First-principles data

Q: What does RPBE ΔSCF on r2SCAN+rVV10 geometries give for a surface Ru atom (bonded to 9 Ru, and to O and C of the adsorbate; 1.2 Å below the adsorbate-free surface's top heavy atom; one of 2 alike) beside the adsorbed product of the step Ru(dmbd)(CO)3 → C9H9O3Ru* + H* (Ru(dmbd)(CO)3 dissociates at a C-H bond of one of the diene's methyls; dmbd = 2,3-dimethylbutadiene) on Ru(0001) with a quarter monolayer of atomic oxygen adsorbed at hcp hollows in a (2×2) arrangement (coverage 0.99 per nm²) (remark: its lab check passed, but had no case like this; the product may have lower forms)?
A: The core-level Ru 3d5/2 binding energy (from the Fermi level, calibrated to one measured line) is 279.86 eV and the core-level Ru 3d5/2 binding-energy shift (relative to the substrate's own line) is -0.13 eV.

Task: estimate the PBEsol ΔSCF on r2SCAN+rVV10 geometries result for a surface Ru atom (bonded to H, 6 Al and 4 Ru; 0.1 Å above the adsorbate-free surface's top heavy atom) beside intact adsorbed SiMe4 on clean RuAl(110) (coverage 1.00 per nm²) (remark: its lab check passed, but had no case like this; its calibration, in a metal, may not carry over).
Answer: core-level Ru 3d5/2 binding energy (from the Fermi level, calibrated to one measured line) 278.63 eV